Relaxed structures from a DFT study of SiH3SiH2 adsorbed on Ni/Si-terminated NiSi(111) precovered with 1.3 iPr-amd per nm²

They can include metastable forms and reference structures, such as a clean host or a free molecule. Learned potentials proposed many of the starting structures, and made any amorphous part.

A slab (C16H39N4Ni56Si66), relaxed in rev-vdW-DF2 with the first 68 atoms held:
181
Lattice="12.7812 0 0 -2.3901 12.0786 0 0 0 27.5" pbc="T T F"
Si 12.391 1.375 6
Si 5.402 4.395 6
Si 11.195 7.415 6
Si 4.207 10.434 6
Ni 7.761 0.351 6.214
Ni 0.773 3.371 6.214
Ni 6.566 6.391 6.214
Ni -0.422 9.41 6.214
Si 2.795 2.331 6.349
Si 8.588 5.351 6.349
Si 1.6 8.37 6.349
Si 7.393 11.39 6.349
Si 8.068 2.721 6.425
Si 1.08 5.741 6.425
Si 6.873 8.76 6.425
Si -0.115 11.78 6.425
Ni 10.09 1.681 6.56
Ni 3.102 4.701 6.56
Ni 8.895 7.721 6.56
Ni 1.907 10.74 6.56
Si 5.46 0.657 6.774
Si 11.253 3.677 6.774
Si 4.265 6.697 6.774
Si 10.058 9.716 6.774
Ni 4.741 2.824 7.511
Ni 10.534 5.844 7.511
Ni 3.546 8.863 7.511
Ni 9.339 11.883 7.511
Ni 1.213 1.257 7.78
Ni 7.007 4.277 7.78
Ni 0.018 7.296 7.78
Ni 5.811 10.316 7.78
Si 7.483 0.404 8.517
Si 0.494 3.424 8.517
Si 6.288 6.443 8.517
Si -0.701 9.463 8.517
Ni 8.646 2.4 8.731
Ni 1.658 5.42 8.731
Ni 7.451 8.439 8.731
Ni 0.463 11.459 8.731
Si 10.668 1.36 8.866
Si 3.16 1.75 8.942
Si 3.68 4.379 8.866
Si 8.953 4.77 8.942
Si 9.473 7.399 8.866
Si 1.965 7.789 8.942
Si 2.485 10.419 8.866
Si 7.758 10.809 8.942
Ni 5.182 0.71 9.077
Ni 10.975 3.73 9.077
Ni 3.987 6.749 9.077
Ni 9.78 9.769 9.077
Si 6.345 2.706 9.291
Si -0.643 5.725 9.291
Si 5.15 8.745 9.291
Si -1.838 11.765 9.291
Ni -0.167 1.853 10.028
Ni 5.627 4.873 10.028
Ni -1.362 7.892 10.028
Ni 4.432 10.912 10.028
Ni 9.087 0.286 10.296
Ni 2.099 3.305 10.296
Ni 7.892 6.325 10.296
Ni 0.903 9.345 10.296
Si 8.368 2.453 11.033
Si 1.38 5.472 11.033
Si 7.173 8.492 11.033
Si 0.185 11.512 11.033
Ni 3.734 1.449 11.236
Ni 8.342 10.479 11.214
Ni 9.513 4.466 11.257
Ni 2.532 7.498 11.3
Si 5.756 0.392 11.399
Si 11.506 3.389 11.408
Si 4.562 6.413 11.431
Si 10.391 9.433 11.424
Si 2.853 9.862 11.408
Si 11.014 0.776 11.461
Si 4.034 3.809 11.482
Si 9.855 6.798 11.473
Ni 6.041 2.745 11.555
Ni -0.907 5.739 11.595
Ni 4.884 8.781 11.573
Ni -2.125 11.79 11.566
Si 1.459 1.701 11.737
Si 7.231 4.741 11.787
Si 0.225 7.784 11.789
Si 6.045 10.797 11.783
Ni 0.641 3.888 12.59
Ni 6.515 6.94 12.587
Ni -0.464 9.988 12.636
Ni 7.585 0.901 12.717
Ni 2.918 5.363 12.84
Ni 8.776 8.367 12.789
Ni 1.784 11.426 12.798
Ni 9.912 2.32 12.854
Si 3.422 1.393 13.623
Si 9.188 4.431 13.646
Ni 3.36 9.414 13.573
Si 7.988 10.382 13.596
Ni 11.488 0.419 13.674
Ni 4.484 3.499 13.743
Ni 10.441 6.485 13.697
Si 2.161 7.406 13.679
Ni 1.077 1.542 13.888
Si 6.537 2.555 13.857
Si 11.876 2.701 13.975
Ni 6.846 4.765 13.977
Si -0.161 5.57 14.012
Si 4.867 5.885 14.001
Ni -0.089 7.829 14.004
Si 5.327 8.398 13.953
Si 10.676 8.868 14.009
Ni 5.631 10.656 13.955
Si -1.772 11.388 13.951
Si 9.309 0.467 14.228
Si 2.236 3.621 14.237
Si 3.564 11.657 14.163
Si 8.176 6.681 14.284
Si 1.254 9.793 14.298
N 11.848 3.5 15.542
C 0.114 4.527 15.72
N 1.493 3.97 15.786
H 7.331 0.756 15.872
H 10.318 2.241 16.027
N 3.163 11.841 15.983
H -0.167 8.934 16.125
N 1.29 10.363 16.068
H 3.393 2.012 16.515
H 9.538 4.592 16.505
Si 8.075 7.538 16.495
H 8.354 9.017 16.462
C 10.966 2.943 16.591
H -1.189 11.242 16.611
C 2.178 11.208 16.647
C 6.65 0.506 16.704
H 5.556 2.398 16.668
H 4.075 4.499 16.685
H -1.091 6.05 16.675
C -0.147 5.515 16.85
H 0.667 6.25 16.85
C 0.257 9.628 16.883
H 1.741 1.529 16.961
H 12.303 1.312 17.119
C 2.104 3.675 17.097
H 5.312 10.733 17.143
C 2.561 2.218 17.207
H 4.895 7.702 17.166
C 6.277 1.867 17.305
H 7.188 2.485 17.339
C 10.001 3.934 17.254
H 2.928 5.683 17.347
H 9.188 6.936 17.311
C 3.255 4.634 17.409
C -0.933 10.472 17.354
H -1.81 9.815 17.46
C 11.708 2.089 17.623
H 1.723 8.192 17.626
C 5.104 11.701 17.625
H 8.463 0.121 17.791
H 9.198 3.367 17.75
H -0.194 5.051 17.848
Si 6.149 7.178 17.791
H 1.324 3.82 17.858
H 10.479 4.559 18.019
H 5.974 5.715 18.05
C 0.819 8.714 17.975
C 2.076 11.432 18.133
H 2.91 2.01 18.232
H 0.057 7.958 18.214
H 10.982 1.591 18.285
H 5.882 1.825 18.331
H -0.405 2.693 18.255
H -0.772 10.962 18.326
H 4.873 0.323 18.41
H 3.656 4.452 18.418
H 1.039 11.396 18.466
H 4.649 11.526 18.609
H 2.64 10.657 18.671
H 1.054 9.238 18.909
H 6.301 7.848 19.126

A slab (C16H39N4Ni56Si66), relaxed in rev-vdW-DF2 with the first 68 atoms held:
181
Lattice="12.7812 0 0 -2.3901 12.0786 0 0 0 27.5" pbc="T T F"
Si 12.391 1.375 6
Si 5.402 4.395 6
Si 11.195 7.415 6
Si 4.207 10.434 6
Ni 7.761 0.351 6.214
Ni 0.773 3.371 6.214
Ni 6.566 6.391 6.214
Ni -0.422 9.41 6.214
Si 2.795 2.331 6.349
Si 8.588 5.351 6.349
Si 1.6 8.37 6.349
Si 7.393 11.39 6.349
Si 8.068 2.721 6.425
Si 1.08 5.741 6.425
Si 6.873 8.76 6.425
Si -0.115 11.78 6.425
Ni 10.09 1.681 6.56
Ni 3.102 4.701 6.56
Ni 8.895 7.721 6.56
Ni 1.907 10.74 6.56
Si 5.46 0.657 6.774
Si 11.253 3.677 6.774
Si 4.265 6.697 6.774
Si 10.058 9.716 6.774
Ni 4.741 2.824 7.511
Ni 10.534 5.844 7.511
Ni 3.546 8.863 7.511
Ni 9.339 11.883 7.511
Ni 1.213 1.257 7.78
Ni 7.007 4.277 7.78
Ni 0.018 7.296 7.78
Ni 5.811 10.316 7.78
Si 7.483 0.404 8.517
Si 0.494 3.424 8.517
Si 6.288 6.443 8.517
Si -0.701 9.463 8.517
Ni 8.646 2.4 8.731
Ni 1.658 5.42 8.731
Ni 7.451 8.439 8.731
Ni 0.463 11.459 8.731
Si 10.668 1.36 8.866
Si 3.16 1.75 8.942
Si 3.68 4.379 8.866
Si 8.953 4.77 8.942
Si 9.473 7.399 8.866
Si 1.965 7.789 8.942
Si 2.485 10.419 8.866
Si 7.758 10.809 8.942
Ni 5.182 0.71 9.077
Ni 10.975 3.73 9.077
Ni 3.987 6.749 9.077
Ni 9.78 9.769 9.077
Si 6.345 2.706 9.291
Si -0.643 5.725 9.291
Si 5.15 8.745 9.291
Si -1.838 11.765 9.291
Ni -0.167 1.853 10.028
Ni 5.627 4.873 10.028
Ni -1.362 7.892 10.028
Ni 4.432 10.912 10.028
Ni 9.087 0.286 10.296
Ni 2.099 3.305 10.296
Ni 7.892 6.325 10.296
Ni 0.903 9.345 10.296
Si 8.368 2.453 11.033
Si 1.38 5.472 11.033
Si 7.173 8.492 11.033
Si 0.185 11.512 11.033
Ni 3.737 1.426 11.214
Ni 9.536 4.474 11.246
Ni 2.521 7.479 11.263
Ni 8.314 10.518 11.295
Si 5.779 0.383 11.424
Si 11.035 0.799 11.402
Si 11.55 3.412 11.395
Si 4.527 6.412 11.41
Si 10.326 9.422 11.423
Si 4.016 3.816 11.494
Si 9.832 6.83 11.489
Ni 4.83 8.774 11.535
Si 2.837 9.848 11.467
Ni 6.06 2.755 11.593
Ni -0.937 5.769 11.579
Ni -2.11 11.798 11.572
Si 7.261 4.719 11.708
Si 1.446 1.738 11.773
Si 0.243 7.76 11.774
Si 6.009 10.784 11.797
Ni 7.715 0.908 12.622
Ni 6.421 6.939 12.635
Ni -0.493 9.941 12.556
Ni 0.612 3.925 12.688
Ni 9.969 2.346 12.794
Ni 1.754 11.392 12.821
Ni 3.006 5.403 12.943
Ni 8.701 8.342 12.864
Ni 11.524 0.337 13.57
Si 3.385 1.34 13.6
Si 9.212 4.361 13.647
Ni 4.502 3.459 13.706
Si 2.184 7.45 13.656
Ni 3.343 9.529 13.711
Si 7.945 10.402 13.666
Ni 6.88 4.46 13.844
Ni 10.224 6.475 13.764
Si 5.421 8.638 13.796
Ni 1.026 1.581 13.934
Si -0.547 5.471 13.913
Ni -0.177 7.697 13.947
Si -1.684 11.393 13.938
Si 6.35 2.259 13.969
Si 10.656 8.877 13.96
Ni 5.692 10.842 14.026
Si 3.671 11.883 14
Si 5.028 5.749 14.101
Si 11.742 2.582 14.172
Si 2.315 3.486 14.205
Si 7.94 6.515 14.25
Si 9.418 0.715 14.304
Si 1.093 9.662 14.273
H 3.294 5.408 15.804
H 0.419 3.612 15.919
N 5.158 6.223 15.913
H 7.498 0.626 15.954
N 9.397 1.379 16.043
N 11.389 2.672 16.009
N 7.443 6.888 15.992
H 9.444 7.282 16.006
H 8.19 9.454 16.296
H 3.931 1.089 16.523
Si 0.505 10.078 16.526
C 3.895 5.835 16.626
C 6.232 6.693 16.573
H 3.271 7.933 16.607
C 10.35 2.115 16.658
C -0.231 3.271 16.746
H -0.984 10.182 16.705
C 8.161 0.949 16.778
H 0.792 1.364 16.803
C 8.639 7.377 16.762
H 7.486 3.018 16.924
H 11.62 5.22 16.946
H 6.378 10.96 16.948
H 1.985 6.781 16.989
H 4.641 3.863 17.14
C 8.619 8.865 17.121
C 3.05 7.005 17.155
H 9.657 9.205 17.265
H 0.935 8.951 17.422
H 6.315 1.807 17.469
C 7.382 2.071 17.479
C 0.619 2.223 17.471
C -0.521 4.549 17.537
Si 1.456 12.009 17.47
C 4.08 4.683 17.613
H 9.03 5.409 17.59
C 5.98 11.753 17.6
H 1.602 2.659 17.705
H 0.435 5.072 17.702
H 3.086 4.295 17.885
C 9.086 6.463 17.904
C 6.088 7.019 18.036
H 8.068 9.101 18.043
H 5.009 11.412 17.988
H 2.841 11.708 17.953
C 10.233 2.35 18.143
H 10.137 6.691 18.138
H 3.174 7.19 18.233
H 9.736 3.313 18.335
H 5.059 7.278 18.282
H 6.72 7.865 18.311
H 0.191 1.851 18.413
H 7.67 2.232 18.526
H 11.8 4.387 18.52
H 4.583 4.976 18.545
H 6.666 11.874 18.452
H 9.657 1.567 18.632
H 11.215 2.387 18.613
H 3.07 0.386 18.672
H 6.384 6.16 18.655
H 8.509 6.59 18.829

A slab (C16H39N4Ni56Si66), relaxed in rev-vdW-DF2 with the first 68 atoms held:
181
Lattice="12.7812 0 0 -2.3901 12.0786 0 0 0 27.5" pbc="T T F"
Si 12.391 1.375 6
Si 5.402 4.395 6
Si 11.195 7.415 6
Si 4.207 10.434 6
Ni 7.761 0.351 6.214
Ni 0.773 3.371 6.214
Ni 6.566 6.391 6.214
Ni -0.422 9.41 6.214
Si 2.795 2.331 6.349
Si 8.588 5.351 6.349
Si 1.6 8.37 6.349
Si 7.393 11.39 6.349
Si 8.068 2.721 6.425
Si 1.08 5.741 6.425
Si 6.873 8.76 6.425
Si -0.115 11.78 6.425
Ni 10.09 1.681 6.56
Ni 3.102 4.701 6.56
Ni 8.895 7.721 6.56
Ni 1.907 10.74 6.56
Si 5.46 0.657 6.774
Si 11.253 3.677 6.774
Si 4.265 6.697 6.774
Si 10.058 9.716 6.774
Ni 4.741 2.824 7.511
Ni 10.534 5.844 7.511
Ni 3.546 8.863 7.511
Ni 9.339 11.883 7.511
Ni 1.213 1.257 7.78
Ni 7.007 4.277 7.78
Ni 0.018 7.296 7.78
Ni 5.811 10.316 7.78
Si 7.483 0.404 8.517
Si 0.494 3.424 8.517
Si 6.288 6.443 8.517
Si -0.701 9.463 8.517
Ni 8.646 2.4 8.731
Ni 1.658 5.42 8.731
Ni 7.451 8.439 8.731
Ni 0.463 11.459 8.731
Si 10.668 1.36 8.866
Si 3.16 1.75 8.942
Si 3.68 4.379 8.866
Si 8.953 4.77 8.942
Si 9.473 7.399 8.866
Si 1.965 7.789 8.942
Si 2.485 10.419 8.866
Si 7.758 10.809 8.942
Ni 5.182 0.71 9.077
Ni 10.975 3.73 9.077
Ni 3.987 6.749 9.077
Ni 9.78 9.769 9.077
Si 6.345 2.706 9.291
Si -0.643 5.725 9.291
Si 5.15 8.745 9.291
Si -1.838 11.765 9.291
Ni -0.167 1.853 10.028
Ni 5.627 4.873 10.028
Ni -1.362 7.892 10.028
Ni 4.432 10.912 10.028
Ni 9.087 0.286 10.296
Ni 2.099 3.305 10.296
Ni 7.892 6.325 10.296
Ni 0.903 9.345 10.296
Si 8.368 2.453 11.033
Si 1.38 5.472 11.033
Si 7.173 8.492 11.033
Si 0.185 11.512 11.033
Ni 3.738 1.425 11.215
Ni 9.536 4.474 11.246
Ni 2.52 7.48 11.263
Ni 8.313 10.519 11.298
Si 5.779 0.382 11.425
Si 11.035 0.799 11.403
Si 11.55 3.411 11.395
Si 4.525 6.411 11.41
Si 10.326 9.423 11.423
Si 4.016 3.814 11.493
Si 9.832 6.83 11.487
Ni 4.829 8.773 11.533
Si 2.837 9.847 11.468
Ni 6.061 2.753 11.593
Ni -0.936 5.769 11.579
Ni -2.11 11.798 11.572
Si 7.261 4.718 11.707
Si 1.446 1.738 11.772
Si 0.243 7.76 11.775
Si 6.008 10.784 11.799
Ni 7.716 0.907 12.623
Ni 6.42 6.938 12.631
Ni -0.493 9.941 12.557
Ni 0.612 3.925 12.688
Ni 9.97 2.345 12.795
Ni 1.755 11.391 12.822
Ni 3.004 5.401 12.942
Ni 8.701 8.342 12.861
Ni 11.525 0.338 13.571
Si 3.384 1.338 13.601
Si 9.215 4.359 13.649
Ni 4.503 3.456 13.706
Si 2.182 7.448 13.657
Ni 3.343 9.526 13.712
Si 7.948 10.4 13.674
Ni 6.881 4.454 13.844
Ni 10.224 6.473 13.76
Si 5.425 8.642 13.789
Ni 1.027 1.581 13.934
Si -0.548 5.47 13.914
Ni -0.179 7.696 13.947
Si -1.682 11.395 13.937
Si 6.348 2.254 13.97
Si 10.654 8.877 13.96
Ni 5.695 10.844 14.03
Si 3.672 11.88 14.001
Si 5.029 5.742 14.096
Si 11.744 2.584 14.173
Si 2.316 3.487 14.204
Si 7.941 6.51 14.24
Si 9.42 0.717 14.307
Si 1.092 9.661 14.274
H 3.251 5.507 15.803
H 0.437 3.591 15.919
N 5.151 6.247 15.897
H 7.501 0.634 15.958
N 9.4 1.385 16.046
N 11.396 2.672 16.012
N 7.436 6.907 15.973
H 9.43 7.352 15.98
H 8.183 9.47 16.428
H 3.947 1.073 16.527
C 6.215 6.762 16.542
Si 0.494 10.073 16.525
C 3.891 5.877 16.623
H 3.223 7.952 16.625
C 10.356 2.118 16.661
C -0.215 3.257 16.747
H -0.994 10.194 16.695
C 8.164 0.956 16.781
H 0.78 1.335 16.805
C 8.634 7.374 16.751
H 7.487 3.024 16.928
H 11.689 5.232 16.944
H 6.383 10.968 16.95
H 4.507 3.827 16.963
H 2.025 6.784 17.199
C 3.096 7.04 17.228
C 8.604 8.83 17.219
H 9.207 5.367 17.302
H 0.907 8.94 17.42
H 9.64 9.161 17.392
H 6.319 1.812 17.478
C 7.386 2.078 17.484
C 0.625 2.199 17.47
C -0.483 4.538 17.54
C 4.091 4.668 17.54
Si 1.465 11.993 17.473
C 5.984 11.759 17.603
H 1.616 2.623 17.693
H 0.485 5.03 17.725
C 9.097 6.349 17.788
H 5.567 8.317 17.84
H 3.113 4.355 17.939
C 6.002 7.307 17.931
H 2.848 11.678 17.95
H 5.012 11.419 17.991
C 10.241 2.353 18.146
H 8.038 9.002 18.144
H 10.083 6.651 18.172
H 9.743 3.316 18.338
H 3.353 7.267 18.272
H 0.2 1.839 18.417
H 4.752 4.861 18.398
H 7.677 2.24 18.53
H 11.816 4.384 18.514
H 5.308 6.697 18.508
H 6.928 7.39 18.494
H 6.67 11.879 18.455
H 9.665 1.57 18.637
H 11.223 2.39 18.614
H 8.422 6.233 18.647
H 3.088 0.376 18.679
